| compound | system | functional | remark | result | expt. |
|---|---|---|---|---|---|
| rhombohedral Sb₂Se₃ | - | r2SCAN+rVV10 | doubtful: the gap is so narrow that the bands may be crossed or inverted | computed lowest direct bandgap 0.131 eV | Sb2Se3 (orthorhombic, Pnma): smallest direct gap 1.17 eV (298 K) |
| In₂SeS | 2D sheet | DFT-PBEsol | - | E_vac − E_VBM 6.17 eV | - |